Simulation summary

Q: What does r²SCAN+rVV10 give for C8H15N5O8 (P-1)?
A: The V/N is 8.2 A^3/atom.